| Formula | System | Method | Remark | Radius of the largest cavity at a strain of 24%, from its centre to the nearest nucleus [Å] | Largest lateral slip between neighbouring atoms at 24% strain [Å] |
|---|---|---|---|---|---|
| Mo substituting for Cu at the Σ5 (310)[001] symmetric tilt grain boundary in fcc Cu | one Mo atom per 0.20 nm² of boundary, pulled along its normal at 0 K with the lateral lattice held, 40-site bicrystal 3.6 Å across at its narrowest with boundaries 12 Å apart, strain counted from the clean bicrystal's length | r²SCAN | not fully relaxed | 2.5 | 0.8 |